Si: silicon with 1 C added and 3 Si removed, in charge state −2, structure 26d61f
functional: PBEsol
total energy change from the initial state: -2.00 eV